Calculated properties

Sr2CuWO6 [I4/m], (100) surface, 10.7 Å film; r2SCAN; calculated energy band gap: 0.34 eV
AuZr [P4/mmm]; HSE06; calculated energy band gap: 0.00 eV
Pd<sub>2</sub>CeSi<sub>2</sub>(100) surface [I4/mmm], t<sub>film</sub> = 4.1 Å; HISS; calculated energy band gap: 0.00 eV; vs expt.: bulk Pd2CeSi2 (I4/mmm): band gap = 0 eV (a metal, no gap)
Ba2PtGa [R3m], (11-20) surface, 4.5 Å film; HISS; calculated energy band gap: 0.00 eV
NbVIr6 [P-6m2]; r2SCAN; calculated energy band gap: 0.00 eV
Fe5GaAl4 [P4/mmm]; HISS; calculated energy band gap: 0.00 eV
Al<sub>2</sub>In<sub>2</sub>TiHf<sub>3</sub> [I4mm]; r2SCAN+rVV10+SOC; calculated energy band gap: 0.00 eV
YNi2In [P63/mmc], (10-10) surface, 3.8 Å film; HSE12s; calculated energy band gap: 0.00 eV
CsRb4CuSb2 [R-3m]; r2SCAN; calculated energy band gap: 1.23 eV
RhSr<sub>2</sub>, (111) slab, approximately 8 Å thick, with La on the outermost Sr sites; HSE06; calculated energy band gap: 0.00 eV
W2Mo13 [P-1]; HSE06; calculated energy band gap: 0.00 eV
AlAuAg<sub>7</sub>GeSb [Cm]; LDA; calculated energy band gap: 0.00 eV